| Formula | Symmetry | Functional | Remark | Harmonic mean of the directional hole effective masses [m_e] |
|---|---|---|---|---|
| SrH2F4 | No. 70 | EV93 | doubtful | 5.113 |